First-principles data

RPBE predicts that Pt–Ir–Pt(111) has an E_exch with layer 2 (minimum) of 0.45 eV and a dissolution potential U_diss of 1.39 V. VASP (RPBE) gives Au₃Ag on Au(111) at 180 °C and 100 Pa an E_exch with layer 2 (minimum) of -0.18 eV, an O + H activation energy E_a of 0.70 eV, an activation energy for OH + H of 0.33 eV and a decimal logarithm of the time required for cleaning, in s of 6.86. RPBE gives Rh(111) at +1% strain an E_exch with layer 2 (minimum) of 0.00 eV and a deviation of OH above the scaling line of 0.02 eV. VASP (RPBE) predicts that Pt3Cu/Ru(0001) at −1.7% strain, 250 °C has an E_exch with layer 2 (minimum) of 0.81 eV, an energy change upon adsorption of CO of -1.14 eV, a frequency of the M–CO stretching mode for atop-bound CO of 480 cm⁻¹ and an atop CO C-O stretch of 2075 cm⁻¹. Our DFT code (PBE) predicts that Cu₃Au/Ru(0001) (ε = −1%, T = 150 °C, p = 100 Pa) has an E_exch with layer 2 (minimum) of 1.50 eV, an O + H activation energy E_a of 0.79 eV and a decimal logarithm of the time required for cleaning, in s of -0.37. RPBE gives Os(0001) at +1.8% strain, 280 °C, 10000 Pa an E_exch with layer 2 (minimum) of 0.00 eV, an O + H activation energy E_a of 1.67 eV and an activation energy for OH + H of 0.85 eV. VASP (RPBE) gives Cu3Pt/Ru(0001) at +0.8% strain, 90 °C an E_exch with layer 2 (minimum) of 1.15 eV, an energy change upon adsorption of CO of -1.49 eV, a frequency of the M–CO stretching mode for atop-bound CO of 472 cm⁻¹ and an atop CO C-O stretch of 2048 cm⁻¹. Our DFT code (PBE) predicts that the Pd₃Ag/Ru(0001) slab strained by +2% and held at 120 °C has an E_exch with layer 2 (minimum) of 1.60 eV, a frequency of the M–CO stretching mode for atop-bound CO of 426 cm⁻¹ and an atop CO C-O stretch of 2049 cm⁻¹.